crystal; space group; method; average linear CTE at room temperature (r2SCAN) [ppm/°C]; average linear thermal expansion coefficient from 300 to 1000 K calculated with r2SCAN [ppm/°C]; average Grüneisen parameter at room temperature (r2SCAN); (∂P/∂T)_V at room temperature (r2SCAN) [MPa/K]
cubic EuFe4P12; Im-3; r2SCAN, quasi-harmonic to first order; 7.4; 8.4; 1.34; 3.37
monoclinic GaRuO4; P2_1/c; r2SCAN, quasi-harmonic to first order; 5.3; 6.7; 1.16; 3.41
monoclinic PtGa2O5; C2/m; r2SCAN, quasi-harmonic to first order; 4.1; 5.5; 0.47; 1.15
cubic ScMnCo2; Fm-3m; r2SCAN, quasi-harmonic to first order; 13.8; 15.4; 1.85; 5.40
rhombohedral Zr5ReOs4; R-3m; r2SCAN, quasi-harmonic to first order; 5.6; 5.8; 1.61; 3.61
hexagonal PdTl; P6_3/mmc; r2SCAN, quasi-harmonic to first order; 15.5; 15.7; 2.04; 3.85
monoclinic Sc3Se2S2; C2/m; r2SCAN, quasi-harmonic to first order; 11.8; 12.7; 1.27; 2.29
BaLa2O2F4; I4/mmm; r2SCAN, quasi-harmonic to first order; 15.4; 16.3; 1.99; 4.26